Calculated properties

Task: estimate the HSE06 on r²SCAN geometries result for P_Ga at the Ga core of the 90° Shockley partial dislocation in GaAs in F4̄3m (Burgers vector 1/6⟨112⟩, line along ⟨110⟩, glide plane (111), core structure: glide set, with the double-period reconstruction, one defect per 16.0 Å of line) (remark: the same calculation in r2SCAN missed its lab check in Si; includes the potential of a charged line, which depends on the cell).
Answer: binding energy to the dislocation (positive if they attract, charge +2) 1.81 eV and binding energy to the dislocation (positive if they attract, charge +1) 1.69 eV

Task: estimate the r²SCAN+rVV10 result for P21/c-phase Hf₀.₅Zr₀.₅O₂ with 12.5% of the cation sites taken by Gd and 6.25% of the anion sites taken by F (stress-free, one quasi-random Hf14Zr14Gd4O60F4 cell).
Answer: effective coordination number of O 3.4, mean bond length of O 2.146 Å, effective coordination number of F 2.8 and mean bond length of F 2.216 Å

Task: estimate the DD-PBE0 on r²SCAN geometries result for densified glassy SiO₂ with a single Ir interstitial (charge +2, Fermi level at mid-gap, mean over cells' lowest sites) (remark: not checked against measurements; the glass is a bond-switching model).
Answer: solution energy (against a free Ir atom) -0.33 eV

Q: What does binary-encounter-Bethe (BEB) theory on G0W0 levels//ωB97X-D3(BJ) give for gaseous HfCp2(OMe) (name: bis(cyclopentadienyl)(methoxo)hafnium) (remark: not checked against measurements)?
A: The peak total electron-impact ionization cross section is 35.2 Å² and the electron energy at the peak of the ionization cross section is 70 eV.

Q: What does DFT-r2SCAN give for an additional F atom in a-Ti₄₂C₁₇N₄₁ (in one cell, at the most stable site, with nearby atoms Ti 2.01, Ti 2.07, Ti 2.26 Å away, without zero-point energy) (remark: not checked against measurements; the glass itself settled at a site, which makes this unsure; a most stable site has a host atom moved to another place, and a lower one may have been missed; a learned potential made the glass)?
A: The solution energy at the most stable site (per atom, from F2 gas) is -4.68 eV.

Task: estimate the HSE06-D3//r²SCAN+rVV10 result for SiH3(NMe2) adsorbed on bare monoclinic ZrO2(001) (coverage 0.93 per nm², intact) (remark: not checked against measurements; the surface is metastable, as it has a lower form; at best metastable, as a reacted form is lower in r2SCAN+rVV10).
Answer: adsorption energy (negative if bound) -2.39 eV

Task: estimate the HISS result for Mg on Si's site next to interstitial Li in alpha-quartz SiO2 in P3221 (net spin 2 μB at charge +1 and 1 μB at charge 0) (remark: the spin is unsure; such barriers missed their lab check, and real ones can be far lower).
Answer: Marcus capture barrier (hole capture at charge 0) 0.01 eV

Q: What does DFT-r2SCAN give for a magnesium–silicon defect pair (MgGa–SiGa) in β-Ga₂O₃ (charge 0, on the Ga site with 6 O at 1.94 to 2.07 Å and the Ga site with 4 O at 1.84 to 1.87 Å)?
A: The Bader charge of Ga (one atom 4.1 Å from the defect's centre) is 2.00 e and the Bader charge of Ga (one atom 4.6 Å from the defect's centre) is 2.00 e.